{"formula": "AlCl2 adsorbate on Rh(100)", "xc": "rev-vdW-DF2", "remark": "some starts fell apart, so it may be short-lived", "shortest Al–Rh bond length between adsorbate and surface [Å]": 2.56, "shortest Cl–Rh bond length between adsorbate and surface [Å]": 2.41, "d_max(Al-Cl) within the adsorbate [Å]": 2.31}